[rev-vdW-DF2] solid Ga2(C6H14NO)2(Me)4 (C6H14NO has SMILES CNCC(C)(C)C[O-]), hypothetical molecular crystal isostructural with its aluminum counterpart, space group P21/c, 2 formula units per primitive cell: mean distance between bonded gallium and oxygen atoms = 2.066 Å, mean distance between bonded gallium and carbon atoms = 1.989 Å, mean distance between bonded gallium and nitrogen atoms = 2.331 Å, closest intermolecular C···H contact = 2.50 Å, nearest H–H distance between neighbouring molecules = 2.21 Å, closest intermolecular N···C contact = 3.41 Å
[rev-vdW-DF2] solid Ga(C7H9O2)3 (C7H9O2 has SMILES CC(=O)C1=C([O-])CCC1), molecular crystal, space group P21/c, 4 formula units per primitive cell, hypothetical packing copied from the Al analogue: mean distance between bonded gallium and oxygen atoms = 1.987 Å, closest intermolecular C···H contact = 2.50 Å, closest intermolecular O···H contact = 2.28 Å, nearest H–H distance between neighbouring molecules = 2.15 Å
[rev-vdW-DF2] solid Ga(hfac)3, hypothetical molecular crystal isostructural with its chromium counterpart, space group P21/c, 4 formula units per primitive cell: mean distance between bonded gallium and oxygen atoms = 1.977 Å, closest intermolecular F···C contact = 2.97 Å, closest intermolecular F···H contact = 2.47 Å, nearest F–F distance between neighbouring molecules = 2.75 Å, closest intermolecular Ga···F contact = 4.00 Å
[rev-vdW-DF2] solid Ga(C9H11F6N2O)(Me)2 (C9H11F6N2O has SMILES CN(C)CCN=C(C=C([O-])C(F)(F)F)C(F)(F)F), hypothetical molecular solid isotypic with the indium analogue, ordered approximant of a disordered crystal, P21/c, Z(primitive) = 4: mean distance between bonded gallium and oxygen atoms = 2.195 Å, mean distance between bonded gallium and nitrogen atoms = 2.205 Å, mean distance between bonded gallium and carbon atoms = 1.979 Å, closest intermolecular F···H contact = 2.31 Å, closest intermolecular F···C contact = 2.99 Å, closest intermolecular O···H contact = 2.54 Å
[rev-vdW-DF2] solid Ga(C5H10NOS)3 (C5H10NOS has SMILES CCN(CC)C(=O)[S-]), molecular crystal, space group P-1, 2 formula units per primitive cell, hypothetical packing copied from the In analogue: mean distance between bonded gallium and oxygen atoms = 2.106 Å, mean distance between bonded gallium and sulfur atoms = 2.404 Å, closest intermolecular O···H contact = 2.28 Å, closest intermolecular S···H contact = 2.71 Å, nearest H–H distance between neighbouring molecules = 2.13 Å, closest intermolecular Ga···C contact = 4.39 Å